r²SCAN+rVV10 predicts that anatase TiO2 with 4 In for Ti and 4 Ta for Ti in 8 formula units (lowest arrangement found, stress-free, space group P2/c) (remark: not checked against measurements) has an average In–ligand bond length of 2.145 Å, a shortest In–ligand distance of 2.128 Å, an effective co-ordination number of indium of 6, a maximum indium offset with respect to its site in the ideal structure of 0.01 Å, an average Ta–ligand bond length of 1.981 Å and a shortest Ta–ligand distance of 1.922 Å.

r²SCAN+rVV10 predicts that the reaction Si-H + H2O → Si-OH + H2 of one molecule with one Si-H bond in hydrogenated amorphous silicon, with 10% H (modelled as H12Si108) (at one 1.5 Å bond picked for a low product, with the attacked Si bonded to 1 H and 3 Si, and the leaving H to 1 Si) (remark: not checked against measurements; a learned potential made the glass; some cells of the glass have a lower form) has an energy of the unreacted molecule adjacent to the bond vs. the isolated molecule and guest-free glass of -0.18 eV.

optB88-vdW//r²SCAN+rVV10 predicts that MoCl5 adsorbed on a full inhibitor layer of butylphosphonic acid (bound by BuPO3H2 + OH* → PC4H10O3* + H2O; 5.6 per nm²) on Cu2O(100) with 5.6 bridging OH per nm² (a model of copper's native oxide) (1.43 nm² cell) (remark: not checked against measurements; the adsorbed precursor is ionized, so this holds only at about one per cell) has a molecular E_ads, negative for exothermic adsorption of -0.88 eV.

rev-vdW-DF2 gives the decomposition of surface-bound CH3CH(CH2)OH to surface-bound CH3CH(CH)OH and hydrogen adatom on Rh(111) (remark: this method missed its lab check) an activation energy from the adsorbed reactant of 0.35 eV.

optB88-vdW//rev-vdW-DF2 predicts that Ti(CH2)Cl3* on Si-terminated TiSi2(021) (C49 phase, cell with a < c < b) (remark: the same calculation in rev-vdW-DF2 missed its lab check) has a reaction energy to form it from solid titanium and gaseous CH4, HCl and H2 of -4.42 eV.

r2SCAN gives a Zn atom (bonded to 4 O; 3.44 Å from the defect) at interstitial H (charge -1; as H on metal; nearest metals Zn at 1.6 Å, Zn at 1.7 Å, Zn at 3.0 Å, Ga at 3.1 Å and Zn at 3.2 Å) in amorphous-phase InGaZnO4 (remark: such values missed their lab check; a learned potential made the glass; usually not the lowest form at this charge) a ⁶⁷Zn NMR quadrupolar coupling parameter C_Q of -19.3 MHz and an asymmetry parameter η of the electric field gradient tensor of 0.67.

ωB97X-D3(BJ) gives the gas-phase ligand exchange ScCl3 + AlH3 → ScHCl2 + AlH2Cl a reaction entropy change ΔS at 298 K and a pressure of 1 bar of 24.9 J/(mol K) and a ΔZPE of reaction of -0.6 kJ mol⁻¹.

harmonic transition-state theory on optB88-vdW//rev-vdW-DF2 predicts that the reaction Al(N(CH3)2)F2* → Al(N(CH3)2)F* + F* on Al/Co-terminated CoAl(110) (remark: the same calculation in rev-vdW-DF2 missed its lab check on barriers; no saddle was found on the path) has a log10 of the forward rate coefficient in s⁻¹ at 200 °C of 6.0, a log10 of the forward rate coefficient in s⁻¹ at 300 °C of 7.4, a log10 of the forward rate coefficient in s⁻¹ at 400 °C of 8.5, a log10(k_rev/s⁻¹) at 300 °C, per site at unit coverages of 12.3 and a log10 of the reaction probability per incident gas molecule at 300 °C of 0.0.

r²SCAN ΔSCF on r²SCAN+rVV10 geometries gives a surface Al atom (bonded to 4 O, and to C of the adsorbate; 1.7 Å below the adsorbate-free surface's top heavy atom) beside intact adsorbed 1,3-dimethylimidazol-2-ylidene on amorphous Al2O3 bearing 7.2 OH groups per square nanometer (adsorbed at a surface density of 0.90 × 10¹⁴ per cm²) (remark: one small patch, and a learned potential made the glass; the surface is metastable, as it has a lower form; its calibration, in a metal, may not carry over) an Al 2p3/2 binding energy (referenced to the vacuum level of the adsorbate-free surface, calibrated to one measured line) of 79.58 eV.

r2SCAN predicts that an In atom (neighbours O at 2.12, 2.13, 2.13, 2.17 and 2.21 Å; nearest metal In at 3.07 Å; 3.92 Å from the defect) at an O vacancy (charge +1; the missing O was bonded to 1 In and 3 Zn; nearest metals Zn at 1.7 Å, Zn at 2.3 Å, Zn at 2.4 Å, In at 2.6 Å and Zn at 3.3 Å) in amorphous In-Zn oxide (In:Zn = 1:5) (remark: not checked against measurements; a learned potential made the glass; this method's Ga and In couplings were 30 to 70% too small in two measured radicals; the isotropic part lacks core polarization; this form is never the stable one in HSE06) has an A_iso(¹¹⁵In) of 41.8 MHz, a principal ¹¹⁵In hyperfine coupling constant of least magnitude of 38.8 MHz, an intermediate-magnitude principal value of the ¹¹⁵In hyperfine tensor of 39.7 MHz and a ¹¹⁵In HFCC (largest-magnitude principal component) of 46.9 MHz.

optB88-vdW//rev-vdW-DF2 predicts that the reaction SiH(CH3)3* → Si(CH3)3* + H* on Ir(111) (remark: the same calculation in rev-vdW-DF2 missed its lab check; the path may rise further; it probably has a faster way to split; only an estimate, as no saddle converged) has an activation energy from the adsorbed reactant of 0.17 eV and a transition-state energy referenced to the vapour-phase reactant of -0.37 eV.

LAK on r²SCAN geometries predicts that an O atom (bonded to 1 In, 1 Ga and 1 Zn; 3.20 Å from the defect) at an O vacancy (charge 0; the missing O was bonded to 3 In; nearest metals In at 1.8 Å, In at 2.0 Å, In at 2.6 Å, Ga at 3.4 Å and Ga at 4.0 Å) in amorphous In-Ga-Zn-O (In:Ga:Zn = 1:2:1) (remark: such values missed their lab check; a learned potential made the glass; includes a lasting rearrangement of the glass) has a ¹⁷O quadrupole coupling C_Q (eQV_zz/h) of 4.80 MHz.

transition-state theory on optB88-vdW//r²SCAN+rVV10 gives the reaction MoCl4* + H2 → MoHCl3* + HCl on AlN(0001), with NH2 on three in four of the top Al atoms and NH3 on the rest, carrying the product of N-H* + MoCl5 → N-MoCl4* + HCl (1.00 nm² cell, gas at 10 Pa) (remark: not checked against measurements; the polar slab has an unscreened field; the precursor's own reaction is doubtful) an Arrhenius activation energy for reaction from the adsorbed state (250 °C) of 1.27 eV, a log10 of the forward rate constant from the adsorbed state (s⁻¹) at 250 °C of -2.1, a log10(k_−1/s⁻¹) for the reverse step at 250 °C of 6.5, an activation energy from the local Arrhenius slope for gaseous product desorption at 250 °C of 0.43 eV, a lg(k_des/s⁻¹) for gaseous product desorption, T = 250 °C of 10.9 and a log10 of the reactive sticking probability at 250 °C of -14.9.

detailed balance with unit sticking on r²SCAN+rVV10//rev-vdW-DF2 predicts that Al(CH3CH(CH2)CH3)3 adsorbed on Al-terminated θ-CuAl2(001) (remark: the same calculation in rev-vdW-DF2 missed its lab check on binding energies; some starts fell apart, so it may be short-lived) has a log10 of the desorption rate constant in s⁻¹ at 200 °C of 4.5, a log10 of the desorption rate constant in s⁻¹ at 300 °C of 6.9 and a log10 of the desorption rate constant in s⁻¹ at 400 °C of 8.6.

r²SCAN on r²SCAN+rVV10 geometries predicts that the reaction Si-O + H2O → Si-OH + H-O of one molecule with one Si-O bond in vitreous Si2N2O (mean from a sample of 3 typical bonds) (remark: barely checked against measurements; a learned potential made the glass; probably about 0.2 eV too low, to judge by coupled cluster on molecules; at some sites the attacked bond doesn't fully break) has an energy of the activated complex relative to the free gas and the bare glass of 2.50 eV.

ωB97M-V//r²SCAN+rVV10 gives the reaction N-H* + HfCp(NMe2)3 → N-Hf(C5H5)(NMe2)2* + HNMe2 (HfCp(NMe2)3 = (cyclopentadienyl)tris(dimethylamido)hafnium) on amorphous Si3N4 slab terminated by F (4.3 per nm²) and NH (4.3 per nm²) (1.16 nm² surface unit cell) (remark: not checked against measurements; its edge-sharing tetrahedra may be unusually reactive; one patch of a glass that a learned potential made; the slab has a lower form) an overall energy change from isolated reactants to isolated products (with annealing of the surface) of -1.05 eV.

B2GP-PLYP-D3(BJ)//ωB97X-D3(BJ) gives the gas-phase ion-pair formation e⁻ + BiH3 → BiH2⁺ + H⁻ + e⁻ (remark: not checked against measurements) a 0 K thermochemical limit for the reaction of 10.02 eV.

r²SCAN+rVV10 gives a free-standing (011) slab of polar orthorhombic (Pca21) Hf0.5Zr0.5O2 with 4 cation layers (polar axis: c, ordering: alternate Hf/Zr planes, positive face: F⁻ added, negative face: O → F, count on each face: 1 per 37 Å² cell) (remark: not checked against measurements) an ECN of cation layer 1 from the P+ surface of 5.6, an ECN of cation layer 2 from the P+ surface of 6.4, an ECN of cation layer 3 from the P+ surface of 6.6 and an ECN of cation layer 4 from the P+ surface of 5.2.

ωB97X-D3(BJ) predicts that gaseous IrCp(CO)(NH3)⁻ (doublet, in loosely held pieces, anion of: ammine(carbonyl)(cyclopentadienyl)iridium) has an E_ZPE of 3.449 eV.

r²SCAN+rVV10 gives the polar Pca2₁ phase of Hf0.5Zr0.5O2 with 6.25 cat.% Ti ((001) film with ε_xx = ε_yy = -2% in the film plane, one quasirandom Hf15Zr15Ti2O64 supercell, monodomain, index 1 for the long axis, index 3 for the polarization direction relative to fluorite) (remark: not checked against measurements) an elastic stiffness constant C11 of 457 GPa, an elastic stiffness constant C22 of 407 GPa, an elastic stiffness constant C33 of 417 GPa, an elastic stiffness constant C23 of 150 GPa, an elastic stiffness constant C13 of 136 GPa and an elastic stiffness constant C12 of 197 GPa.

HSE06 predicts that near-interface N vacancy in Si3N4/Si(001) (d = 3.7 Å from interface 1 into a-Si3N4, local coordination 3 × Si) (remark: one site in one model) has a net spin magnetic moment in charge state 0 of 1 μB, a closest Si–Si distance across the vacancy at charge 0 of 2.48 Å and a Hirshfeld spin population of the most spin-polarized atom, Si, charge state 0 of 0.32 μB.

ωB97M-V/SMD//B3LYP-D4 gives the reaction of H2O2 with SiH2(OH)(SnH3) in water to give H2O and SiH2(OH)(OSnH3) (1 M in pure H2O, no dissociation, no explicit solvent waters) (remark: checked against only a few measurements) a Gibbs free energy of reaction at 25 °C of -458.2 kJ mol⁻¹ and a reaction energy (electronic, no ZPE or thermal corrections) of -473.8 kJ mol⁻¹.

r2SCAN gives an oxygen vacancy in alpha-quartz SiO2 (spin magnetic moments of 1 and 0 μB in charge states +1 and 0, respectively, metastable in charge state 0) (remark: one charge is never the lowest (negative U)) a mass-weighted lattice relaxation ΔQ between the +1 and 0 charge states of 2.36 amu^½ Å and a maximum ionic displacement between the +1 and 0 charge states of 0.34 Å.

CCSD(T)-corrected RPA+rSE//r²SCAN+rVV10 predicts that NH3 on the Si(100)-(2×1):Cl surface, one Cl on every dimer atom (non-dissociative adsorption, θ = 0.85 nm⁻²) (remark: not checked against measurements) has an adsorption energy, defined as E(adsorbate/surface) − E(surface) − E(free adsorbate) of -0.17 eV.

r²SCAN + transition-state theory with r²SCAN vibrations predicts that Al3V [I4/mmm, no. 139] (TiAl3-type (D0_22), 0.2 at.% V-rich) (remark: this method missed its lab check on diffusion in compounds; a lower path may exist) has an activation energy for net-transport (non-tracer) diffusion of whole formula units along the c axis at 300 °C of 2.83 eV, a lg(D_∥c/(cm²/s)) for net, non-tracer transport of complete formula units, T = 100 °C of -40.6, a lg(D_∥c/(cm²/s)) for net, non-tracer transport of complete formula units, T = 300 °C of -27.2, a lg(D_∥c/(cm²/s)) for net, non-tracer transport of complete formula units, T = 400 °C of -23.6, a D_0 for net transport of whole formula units (not tracer), ∥ c of 0.004 cm²/s and a pressure-derived activation volume V_a of the formula-unit mass-transport diffusivity (non-tracer), along [001] of 1.02 atomic volumes.

r²SCAN on r²SCAN+rVV10 geometries gives a Cl atom (bonded to W) of intact adsorbed WOCl4 on bare (010) surface of NiSi (space group Pnma, b < a and b < c) (adsorbed at a surface density of 0.89 × 10¹⁴ per cm²) (remark: the thin slab distorts; the surface is metastable, as it has a lower form; at best metastable, as a reacted form is lower; a charge-transfer final state, so the main line may lie higher) a Bader charge on core-ionised Cl, counting the hole's positive charge of 0.03 e and a screening electrons gained by the adsorbate with the core hole (Bader count, which overstates charge transfer) of 0.84.

PBEsol ΔSCF on r²SCAN+rVV10 geometries predicts that a C atom (bonded to 3 C) of gaseous isobutene (isolated, in vacuum) has a C 1s BE (vs. E_vac, one-point calibration to experiment) of 290.86 eV and a carbon 1s core-electron binding energy shift (ΔCEBE) from C bonded to 4 H in gaseous CH4 of 0.02 eV.

r2SCAN predicts that wurtzite Al0.75Sc0.25N doped with 16.7% La on the cation sites ((0001) thin film under +3% biaxial strain, one quasirandom Al28Sc12La8N48 supercell) (remark: not checked against measurements) has a cell length a of 3.471 Å and a cell length c of 5.035 Å.

r2SCAN gives Ba2Bi [I4/mmm, no. 139] (remark: without dispersion, so weakly bound layers or chains may lie too far apart) a cell length a of 5.324 Å and a cell length c of 19.261 Å.

r2SCAN gives Ge-doped tetragonal Hf0.5Zr0.5O2 (P42/nmc) with 6.25% of the cation sites substituted (lattice-matched to the polar phase's (001) plane under 0% biaxial strain, own minimum-energy orientation, cation disorder from a single Hf15Zr15Ge2O64 SQS) (remark: not checked against measurements; the tetragonal cell is distorted, and is tetragonal only on average) a shortest edge length of the pseudo-cubic unit cell of 5.028 Å, a length of the middle pseudocubic axis of 5.075 Å and a long-axis lattice parameter of the pseudocubic cell of 5.302 Å.

r2SCAN gives V_O in a-In-Ga-O (In:Ga = 1:2) (S6 (180-atom structural model)) (remark: a learned potential made the glass; not checked against measurements; corrected for the glass's own relaxation) an effective long-range hopping barrier with the deepest site as energy zero, charge +2 of 1.62 eV.

r²SCAN + transition-state theory with a kT/h prefactor gives a Si dangling bond with three Si back-bonds in the near-interface region of Si(001) covered by SiO2, model 3 (0.8 Å into the Si from interface 2, total charge -1, reaction: Si-H + H in a bond of the channel → bare Si + H2) (remark: one path at one site in one model; the bonds that change differ from those named; the reactants have a lower arrangement; the same calculation in HSE06 missed its lab check) a log10 k_f (k_f in s⁻¹, ZPE-corrected) at 125 °C of 4.3 and a log10 k_f (k_f in s⁻¹, ZPE-corrected) at 400 °C of 8.1.